Calculated properties

We ran PET-OMat-S (machine-learned potential) on PtCo2Ge6 [Immm] and found that its lowest optical phonon at the zone centre (negative if imaginary) is 75.59 cm⁻¹.
When HgBa2CuO4 [P4/mmm] (+1.5% biaxial strain in the (001) plane) is calculated with MACE-MPA-0 (machine-learned potential), the lowest optical phonon at the zone centre (negative if imaginary) is 37.58 cm⁻¹.